Calculations on an In atom (bonded to 5 O; to 6 O without the defect; 2.36 Å from the defect) at an O vacancy holding one H (charge +1; as H on metal; the missing O was bonded to 4 In; nearest metals In at 1.9 Å, In at 2.4 Å, In at 2.4 Å, In at 2.8 Å and Zn at 3.5 Å) in a-InZnO (In:Zn = 2:1) with r²SCAN (remark: such values missed their lab check, which had only other elements; a learned potential made the glass) yield a quadrupole coupling constant C_Q of ¹¹⁵In of -99 MHz and an electric-field-gradient (EFG) asymmetry η of 0.26.
With HSE06 on r2SCAN geometries, we obtain for an In atom (bonded to 5 O; 3.67 Å from the defect) at interstitial H (charge +1; as a hydroxyl; nearest metals Ga at 2.5 Å, In at 2.7 Å, Zn at 2.7 Å, Zn at 2.7 Å and Zn at 2.9 Å) in amorphous In-Ga-Zn-O (In:Ga:Zn = 1:1:2) (remark: such values missed their lab check, which had only other elements; a learned potential made the glass) a quadrupole coupling constant C_Q of ¹¹⁵In of -141 MHz.
Calculations on an In atom (bonded to 5 O; 3.91 Å from the defect) at interstitial H (charge +1; as a hydroxyl; nearest metals In at 2.4 Å, In at 2.6 Å, In at 2.6 Å, In at 2.8 Å and In at 2.9 Å) in amorphous In-Ga oxide (In:Ga = 3:1) with r²SCAN (remark: such values missed their lab check, which had only other elements; a learned potential made the glass) yield a quadrupole coupling constant C_Q of ¹¹⁵In of 259 MHz and an electric-field-gradient (EFG) asymmetry η of 0.68.
Calculations on an In atom (bonded to 5 O at 2.02 to 2.24 Å) in amorphous In-Ga-Zn oxide (In:Ga:Zn = 10:1:1) (defect-free, quenched sample 7) with r2SCAN with semicore states (remark: such values missed their lab check, which had only other elements; a learned potential made the glass) yield a quadrupole coupling constant C_Q of ¹¹⁵In of -249 MHz.
With r²SCAN, we obtain for an In atom (bonded to 6 O; 2.37 Å from the defect) at an O vacancy (charge +2; the missing O was bonded to 2 In and 1 Zn; nearest metals In at 1.7 Å, In at 2.4 Å, Zn at 2.8 Å, Ga at 3.1 Å and Zn at 3.5 Å) in amorphous In-Ga-Zn oxide (In:Ga:Zn = 2:1:2) (remark: such values missed their lab check, which had only other elements; a learned potential made the glass) a quadrupole coupling constant C_Q of ¹¹⁵In of -217 MHz and an electric-field-gradient (EFG) asymmetry η of 0.75.
With LAK on r2SCAN geometries, we obtain for an In atom (bonded to 5 O; to 6 O without the defect; 2.51 Å from the defect) at an O vacancy holding two H (charge 0; as two H on metals; the missing O was bonded to 2 In and 1 Zn; nearest metals Zn at 2.0 Å, In at 2.2 Å, In at 2.5 Å, Zn at 2.7 Å and In at 3.5 Å) in a-InZnO (In:Zn = 5:1) (remark: such values missed their lab check, which had only other elements; a learned potential made the glass; includes a lasting rearrangement of the glass) a quadrupole coupling constant C_Q of ¹¹⁵In of -263 MHz.
Calculations on an In atom (bonded to 6 O; 3.70 Å from the defect) at an O vacancy holding one H (charge +1; as H on metal; the missing O was bonded to 1 In and 2 Ga; nearest metals Ga at 1.9 Å, Ga at 2.1 Å, In at 2.2 Å, Ga at 3.6 Å and Ga at 3.6 Å) in a-InGaO (In:Ga = 1:5) with r²SCAN (remark: such values missed their lab check, which had only other elements; a learned potential made the glass) yield a quadrupole coupling constant C_Q of ¹¹⁵In of 236 MHz and an electric-field-gradient (EFG) asymmetry η of 0.63.
Calculations on an In atom (bonded to 5 O; 3.15 Å from the defect) at interstitial H (charge -1; as H on metal; nearest metals In at 2.1 Å, In at 2.2 Å, In at 2.4 Å, In at 2.5 Å and In at 3.2 Å) in amorphous In2O3 (a-In2O3) with LAK on r2SCAN geometries (remark: such values missed their lab check, which had only other elements; a learned potential made the glass; usually not the lowest form at this charge; includes a lasting rearrangement of the glass) yield a quadrupole coupling constant C_Q of ¹¹⁵In of 105 MHz.
Calculations on an In atom (bonded to 6 O at 2.08 to 2.40 Å) in amorphous In-Ga-Zn oxide (In:Ga:Zn = 2:3:1) (defect-free, quenched sample 7) with LAK on r2SCAN geometries (remark: such values missed their lab check, which had only other elements; a learned potential made the glass) yield a quadrupole coupling constant C_Q of ¹¹⁵In of 188 MHz.
Calculations on an In atom (bonded to 5 O; 2.99 Å from the defect) at an O vacancy (charge 0; the missing O was bonded to 2 In and 1 Zn; nearest metals In at 1.7 Å, In at 2.2 Å, Zn at 2.4 Å, In at 3.0 Å and In at 3.1 Å) in amorphous In-Ga-Zn-O (In:Ga:Zn = 2:1:3) with LAK on r2SCAN geometries (remark: such values missed their lab check, which had only other elements; a learned potential made the glass) yield a quadrupole coupling constant C_Q of ¹¹⁵In of 283 MHz.
Calculations on an In atom (bonded to 6 O at 2.04 to 2.54 Å) in amorphous In-Ga-Zn oxide (In:Ga:Zn = 3:2:1) (defect-free, quenched sample 3) with LAK on r2SCAN geometries (remark: such values missed their lab check, which had only other elements; a learned potential made the glass) yield a quadrupole coupling constant C_Q of ¹¹⁵In of -173 MHz.
With HSE06 on r2SCAN geometries, we obtain for an In atom (bonded to 6 O; 3.45 Å from the defect) at interstitial H (charge -1; as H on metal; nearest metals Ga at 1.8 Å, In at 1.9 Å, Zn at 3.0 Å, In at 3.4 Å and In at 3.4 Å) in amorphous In-Ga-Zn-O (In:Ga:Zn = 3:1:1) (remark: such values missed their lab check, which had only other elements; a learned potential made the glass; usually not the lowest form at this charge) a quadrupole coupling constant C_Q of ¹¹⁵In of 174 MHz.
With LAK on r2SCAN geometries, we obtain for an In atom (bonded to 5 O at 2.08 to 2.17 Å) in amorphous In-Ga-Zn-O (In:Ga:Zn = 4:1:1) (quenched, defect-free, sample ID 5) (remark: such values missed their lab check, which had only other elements; a learned potential made the glass) a quadrupole coupling constant C_Q of ¹¹⁵In of 364 MHz.
With LAK on r2SCAN geometries, we obtain for an In atom (bonded to 5 O; to 6 O without the defect; 2.35 Å from the defect) at an O vacancy (charge +2; the missing O was bonded to 3 In and 1 Zn; nearest metals In at 2.3 Å, In at 2.4 Å, In at 2.7 Å, Zn at 2.8 Å and Zn at 3.2 Å) in a-InZnO (In:Zn = 1:5) (remark: such values missed their lab check, which had only other elements; a learned potential made the glass) a quadrupole coupling constant C_Q of ¹¹⁵In of -234 MHz.
With LAK on r2SCAN geometries, we obtain for an In atom (bonded to 5 O at 2.08 to 2.33 Å) in a-InGaO (In:Ga = 1:1) (quenched, defect-free, sample ID 6) (remark: such values missed their lab check, which had only other elements; a learned potential made the glass) a quadrupole coupling constant C_Q of ¹¹⁵In of -180 MHz.
Calculations on an In atom (bonded to 6 O; 3.32 Å from the defect) at an O vacancy holding one H (charge -1; as H on metal; the missing O was bonded to 1 In and 3 Zn; nearest metals In at 1.7 Å, Zn at 1.9 Å, Zn at 2.0 Å, Zn at 2.2 Å and Zn at 3.1 Å) in a-InZnO (In:Zn = 1:3) with HSE06 on r2SCAN geometries (remark: such values missed their lab check, which had only other elements; a learned potential made the glass; it may ionize in a larger cell; metals trap two of the electrons, and in HSE06 such forms are almost never as stable as charge +1) yield a quadrupole coupling constant C_Q of ¹¹⁵In of 143 MHz.
With LAK on r2SCAN geometries, we obtain for an In atom (bonded to 6 O; 3.98 Å from the defect) at an O vacancy holding one H (charge +1; as H on metal; the missing O was bonded to 4 In; nearest metals In at 2.1 Å, In at 2.1 Å, In at 2.4 Å, In at 2.5 Å and Ga at 3.4 Å) in a-InGaO (In:Ga = 2:1) (remark: such values missed their lab check, which had only other elements; a learned potential made the glass) a quadrupole coupling constant C_Q of ¹¹⁵In of -236 MHz.
With HSE06 on r2SCAN geometries, we obtain for an In atom (bonded to 6 O; 2.91 Å from the defect) at an O vacancy holding one H (charge +1; as H on metal; the missing O was bonded to 1 In and 2 Ga; nearest metals Ga at 1.6 Å, Ga at 2.8 Å, In at 2.8 Å, In at 2.9 Å and Zn at 3.2 Å) in amorphous In-Ga-Zn oxide (In:Ga:Zn = 1:2:1) (remark: such values missed their lab check, which had only other elements; a learned potential made the glass) a quadrupole coupling constant C_Q of ¹¹⁵In of 233 MHz.
With LAK on r2SCAN geometries, we obtain for an In atom (bonded to 4 O at 2.02 to 2.15 Å) in amorphous In-Ga-Zn oxide (In:Ga:Zn = 5:1:6) (defect-free, quenched sample 7) (remark: such values missed their lab check, which had only other elements; a learned potential made the glass) a quadrupole coupling constant C_Q of ¹¹⁵In of 266 MHz.
Calculations on an In atom (bonded to 6 O; to 5 O without the defect; 3.94 Å from the defect) at interstitial H (charge -1; as a hydroxyl; nearest metals In at 2.6 Å, In at 2.7 Å, In at 3.2 Å, In at 3.2 Å and In at 3.4 Å) in amorphous In-Zn oxide (In:Zn = 1:1) with HSE06 on r2SCAN geometries (remark: such values missed their lab check, which had only other elements; a learned potential made the glass; it may ionize in a larger cell; metals trap two of the electrons, and in HSE06 such forms are almost never as stable as charge +1) yield a quadrupole coupling constant C_Q of ¹¹⁵In of 124 MHz.
With r2SCAN with semicore states, we obtain for an In atom (bonded to 6 O at 2.11 to 2.29 Å) in amorphous In-Ga-Zn oxide (In:Ga:Zn = 2:1:1) (defect-free, quenched sample 8) (remark: such values missed their lab check, which had only other elements; a learned potential made the glass) a quadrupole coupling constant C_Q of ¹¹⁵In of 269 MHz.
Calculations on an In atom (bonded to 5 O; 3.81 Å from the defect) at an O vacancy with one H 3.6 Å away (charge -1; as H on metal; the missing O was bonded to 1 In and 2 Ga; the metals nearest to the vacant site are In at 1.5 Å, Ga at 1.7 Å, In at 2.5 Å, Ga at 3.0 Å and Ga at 3.3 Å) in a-InGaO (In:Ga = 1:2) with LAK on r2SCAN geometries (remark: such values missed their lab check, which had only other elements; a learned potential made the glass; metals trap two of the electrons, and in HSE06 such forms are almost never as stable as charge +1; the sign means little, as η is near 1) yield a quadrupole coupling constant C_Q of ¹¹⁵In of -173 MHz.